Simulation summary

Task: estimate the ωB97M-V/C-PCM//B3LYP-D4 with no outer waters result for the ligand exchange [Si(C3H2O4)(OH)4]²⁻ + C3H4O4 → [Si(C3H2O4)2(OH)2]²⁻ + 2 H2O in water (ligand, in any protonation state: malonate) (remark: not checked against measurements, and ωB97M-V/SMD's mean absolute error on binding constants is 9.3 log units).
Answer: log K at 25 °C 7.1

Q: What does ωB97M-V/SMD//B3LYP-D4 with 12 explicit outer waters plus a DLPNO-CCSD(T) correction found without them give for the aqueous equilibrium [Hf(OH)6]²⁻ + C6H5NO2 ⇌ [Hf(C6H4NO2)(OH)5]²⁻ + H2O (ligand, in any protonation state: picolinate) (remark: not checked against measurements, and ωB97M-V/SMD's mean absolute error on binding constants is 2.5 log units; a structure keeps a stray imaginary mode)?
A: The log K at 25 °C is 6.0.

Q: What does ωB97M-V/C-PCM//B3LYP-D4 with no outer waters give for the solution-phase reaction [MoOF(OH)3(H2O)]⁻ + HF ⇌ [MoOF2(OH)2]⁻ + 2 H2O in water (remark: not checked against measurements, and ωB97M-V/SMD's mean absolute error on binding constants is 9.3 log units)?
A: The log K at 25 °C is 10.0.

Q: What does ωB97M-V/C-PCM//B3LYP-D4 with no outer waters give for the substitution step from [VO(OH)3] + C6H8O7 to [VO(C6H6O7)(OH)(H2O)] + H2O in water (ligand, in any protonation state: citrate) (remark: not checked against measurements, and ωB97M-V/SMD's mean absolute error on binding constants is 9.3 log units)?
A: The log K at 25 °C is -0.7.